Calculated properties

Q: What does r2SCAN ΔSCF give for a Ga atom (neighbours O at 1.89, 1.89, 1.97 and 2.01 Å; H at 1.62 Å; nearest metal Zn at 2.93 Å; 1.62 Å from the defect) at interstitial H (charge -1; as H on metal; nearest metals Ga at 1.6 Å, Zn at 2.4 Å, Zn at 2.4 Å, Zn at 2.8 Å and In at 3.0 Å) in low-density non-crystalline InGaZnO$_{4}$ (mass density 5.24 g/cm³) (remark: not checked against measurements; a learned potential made the glass; usually not the lowest form at this charge; without the cell's charged background, about 0.2 eV higher per unit of positive charge)?
A: The ΔE$_{B}$(Ga 2p) with respect to the pristine-film Ga average is -0.61 eV.